We ran DFT (LDA) on a sheet of GeBi2STe3 (+4.5% uniaxial strain in its plane, at right angles to a shortest lattice vector) (remark: doubtful) and found that its electron affinity is 5.50 eV. When a sheet of AlS (on the lattice of GaS) is calculated with HSE06@PBE, the electron affinity is 3.67 eV. We ran DFT-PBEsol on an ultrathin sheet of PbS and found that its electron affinity is 2.90 eV. We ran DFT (LDA) on an ultrathin sheet of GeP (in-plane strain: -1%, biaxial) and found that its electron affinity is 4.22 eV.